crystal & space group & theory & result \\
\hline
monoclinic Hf$_{8}$CoAu$_{2}$ & C2/m, No. 12 & DFT (r2SCAN) & net moment 0.00 μB per atom \\
Mg4Pd2Sn5 & P2/m & DFT (r2SCAN) & shear modulus 18.5 GPa; Young's modulus 50.2 GPa; Poisson ratio 0.36; density 6.34 g/cm³; hydrostatic bulk modulus 59.4 GPa; universal anisotropy index 0.22 \\
Al2GeO4 & Ama2 & hybrid DFT (HSE06) & calculated least direct gap 5.43 eV; calculated band gap with spin-orbit coupling 5.32 eV \\
Ba2NiGa & R3m & r2SCAN+rVV10 & states at the Fermi level 0.86 per eV per atom \\